PET-MAD-S 1.6 (machine-learned potential) gives barium zirconium arsenide (BaZrAs₂) (P6₃/mmc) (+0.5% biaxial strain in the (10-10) plane) an E_strained − E_unstrained of 0.614 meV atom⁻¹ and an average in-plane normal stress (+ tensile, − compressive) of 0.698 GPa.

PET-OMat-S (machine-learned potential) predicts that intermetallic V₂CoPd₉ (P4/mmm) has a lowest ω_opt(Γ) (< 0 if imaginary) of 77.76 cm-1.

HSE06 predicts that rubidium potassium lithium phosphide (Rb₃K₂LiP₂) (R-3m) has a mass density of 2.583 g/cm^3, a mean nearest-neighbour (NN) spacing of 3.057 Å, an a-axis length of 5.745 Å, a cell length c of 27.23 Å and a d_avg (P site to first-shell neighbours) of 2.379 Å.

HSE06 predicts that scandium bismuth telluride (ScBi₂Te₄) (R-3m) has a calculated band gap E_g of 0.00 eV.